Simulation summary

## LiNCO (space group No. 148)
vdW-DF-C09 results
remark: doubtful: it includes the strain energy of another functional's geometry
ΔHf: -0.25 eV per atom

## NaRhS2 (space group No. 166)
RPA@r2SCAN results
remark: doubtful: it includes the strain energy of another functional's geometry
ΔHf: -0.96 eV per atom

## Rb2CrV4O13 (space group No. 5)
PBE+U results
ΔHf: -2.30 eV per atom

## ordered Cd0.25Hg0.75S0.25Te0.75 (space group No. 25)
r2SCAN results
ΔHf: -0.29 eV per atom

## BiTeF (space group No. 156)
rev-vdW-DF2 results
ΔHf: -1.17 eV per atom

## ordered In0.5Ga0.5Te0.5S0.5 (space group No. 160), Cm ordering, 100% unlike pairs
r2SCAN+D3(BJ) results
ΔHf: -0.55 eV per atom

## Sr4N2FBr (space group R-3m)
PET-MAD-S 1.6 (machine-learned potential) results
ΔHf: -1.84 eV per atom

## AuCoS2 (space group No. 194)
LDA results
remark: doubtful: it includes the strain energy of another functional's geometry
ΔHf: -0.49 eV per atom

## LaPt12B6 (space group No. 166)
r2SCAN results
ΔHf: -0.37 eV per atom

## VPO5 (space group No. 129), initial space group P4/n
PBEsol results
ΔHf: -2.31 eV per atom
experiment: VPO5 (phase not stated): formation enthalpy -1658.5 kJ/mol (298 K)

## PtPdAgIn (space group Pmmm)
optPBE-vdW results
ΔHf: -0.33 eV per atom

## Ga2Al4P5As (space group No. 156)
PET-OMAD-S (machine-learned potential) results
ΔHf: -0.49 eV per atom